We ran rev-vdW-DF2 on a bilayer of SnSSe (S-Sn-Se from the bottom) in AbC BcA stacking (stacking written from the bottom layer up, anion sites capitalized) (remark: not checked against measurements) and found that its valence band maximum with respect to the top-surface vacuum level is -5.914 eV and its conduction band edge with respect to the vacuum level above the slab is -5.453 eV.